Computed values

* amorphous Si77Y18La5 oxide: a learned potential mass density (ρ) 2.926 g cm⁻³, atom density 68.001 atoms/nm³, average coordination number of the cations 4.522
* amorphous Al54La46 oxynitride with 5% N: r2SCAN+rVV10 (remark: a learned potential made the glass) mass density (ρ) 4.77 g cm⁻³
* glassy Hf-Zr-O (cation ratio Hf:Zr = 58:42): r2SCAN+rVV10 (remark: a learned potential made the glass) mass density (ρ) 7.750 g cm⁻³, modulus of elasticity 143.754 GPa, average coordination number of the cations 6.505, bond length averaged over all bonds 2.119 Å, formation energy E$_{f}$ -3.696 eV/atom
* glassy Zn$_{0.44}$In$_{0.3}$Ga$_{0.15}$Al$_{0.11}$O$_{x}$: r2SCAN+rVV10 (remark: a learned potential made the glass) mass density (ρ) 5.673 g cm⁻³, modulus of elasticity 99.693 GPa, average coordination number of the cations 4.635, bond length averaged over all bonds 2.006 Å, formation energy E$_{f}$ -1.895 eV/atom
* glassy In$_{0.58}$Ga$_{0.26}$Zn$_{0.11}$Zr$_{0.05}$O$_{x}$: r2SCAN+rVV10 (remark: a learned potential made the glass) mass density (ρ) 6.257 g cm⁻³, modulus of elasticity 104.710 GPa, average coordination number of the cations 5.222, bond length averaged over all bonds 2.080 Å, formation energy E$_{f}$ -1.919 eV/atom
* glassy Sb–Te–Se (24 at.% Sb, 39 at.% Te and 37 at.% Se): r2SCAN+rVV10 (remark: a learned potential made the glass) mass density (ρ) 5.46 g cm⁻³
* glassy Ge–Te–Se (31 at.% Ge, 16 at.% Te and 53 at.% Se): r2SCAN+rVV10 (remark: a learned potential made the glass) mass density (ρ) 4.510 g cm⁻³, modulus of elasticity 18.768 GPa, CN_avg 2.633, bond length averaged over all bonds 2.444 Å, formation energy E$_{f}$ -0.141 eV/atom
* glassy La-Zr-Hf-O-N (cation ratio La:Zr:Hf = 40:32:28, N/(N+O) = 0.22): r2SCAN+rVV10 (remark: a learned potential made the glass) mass density (ρ) 6.747 g cm⁻³, modulus of elasticity 100.532 GPa, average coordination number of the cations 6.075, bond length averaged over all bonds 2.280 Å, formation energy E$_{f}$ -3.229 eV/atom